DFT results

Compound, Case, Theory, Remark, Result
zinc-blende GaP, "Pd at the Ga position, net magnetization 2 μB (q = -1), 1 μB (q = -2)", DD-r²SCAN, the spin is unsure; such values missed their lab check, "vertical PL energy, conduction band electron captured by the defect at q = -1 0.71 eV; vertical optical ionization energy, electron to the conduction band, initial charge state -2 1.06 eV; photon energy of vertical emission on hole capture at charge -2, if radiative 1.30 eV; vertical absorption energy for exciting a valence band electron to the defect at charge -1 1.64 eV"
sphalerite (ZnS), "S on the Zn site, net magnetization 1 μB (q = +1), 0 μB (q = 0)", r2SCAN meta-GGA, such energies were too low in their lab check, "vertical PL energy, conduction band electron captured by the defect at q = +1 1.77 eV; vertical absorption energy for exciting a valence band electron to the defect at charge +1 0.94 eV"